Compound; Symmetry; System; Theory; Remark; Result
α-cristobalite SiO2(101) with 4.9 single silanols per nm²; -; "band of the bend of CH bonded to two C and Ru (mixed with the C-C stretch of CH bonded to two C and Ru; the highest in wavenumber of 5 such; 2 modes per cell) at the reacting site after the step O-H* + RuCp2 → O-Ru(C5H5)* + CpH, 1.6 nm² cell"; rev-vdW-DF2; "such values missed their lab check in r2SCAN+rVV10; the product may have lower forms"; intensity-weighted harmonic frequency ΣI_iω_i/ΣI_i 1377 1/cm
(2×1) reconstruction of clean Si(001); -; band of the wag of PH2 bonded to Si (one mode per cell) at the reacting site after the step PH3(g) → PH2* + H* (at the two atoms of one dimer (bare Si and bare Si)), 2.4 nm² surface cell; rev-vdW-DF2; the product may have lower forms; ν̃_harm 630 1/cm
rhombohedral perovskite AlLaO3; -; Mg–N defect pair (Mg_{Al}–N_{O}), charge +3, C1 symmetry, local vibrational mode: the highest of 2 found about its light atoms, mainly a stretch of O-N; PBEsol at r2SCAN's lattice; "its lab check passed, but had no case like this; the defect has a further local mode, which wasn't calculated"; ν_harm 1078 1/cm
hydroxylated monoclinic HfO2(-111), with 2.3 terminal OH and 2.3 bridging OH per nm²; -; band of the bend of OH bonded to Hf (one mode per cell) at the reacting site before the step O-H* + MoO2Cl2 → O-MoO2Cl* + HCl, 1.3 nm² cell; r2SCAN+rVV10; such values missed their lab check in r2SCAN+rVV10; ν̃_harm 693 1/cm
4H-SiC; -; C–Cl defect pair (C_{Si}–Cl_{C}), 4H polytype, charge +3, Cs symmetry, local vibrational mode: the 3rd highest of 4, mostly of atoms other than the defect's C, in a phonon gap; RPBE at r2SCAN's lattice; its lab check passed, but had no case like this; ν_harm 647 1/cm
ZnGaInO4; P2/m, monoclinic; H interstitial (H_{i}), Ga and Zn ordered in rows, charge +1, C1 but nearly Cs symmetry, local vibrational mode: the 2nd highest of 3, a bend or wag of H across its bond to O; r2SCAN meta-GGA; -; "ν_harm 867 1/cm; harmonic vibrational frequency with ¹⁸O substituted for ¹⁶O at an O site 0.97 Å from the defect H atom 865 1/cm"
wurtzite BeO; P63mc, hexagonal; H interstitial (H_{i}), charge -1, C3v symmetry, local vibrational mode: the highest of 2, 2-fold degenerate; HSE06 at r2SCAN's lattice; -; ν_harm 2064 1/cm
surface-hydroxylated α-Al2O3(0001) with bridge-bonded OH at an areal density of 15.3 nm⁻²; -; "band of the O-H stretch of hydrogen-bonded OH bonded to two Al (the lower in wavenumber of 2 such; one mode per cell) at the reacting site after the step O-H* + MoCl5 → O-MoCl4* + HCl, 1.4 nm² surface cell"; r2SCAN+rVV10; "such values missed their lab check in r2SCAN+rVV10; the product may have lower forms"; "ν̃_harm 3576 1/cm; harmonic frequency with H replaced by D 2603 1/cm"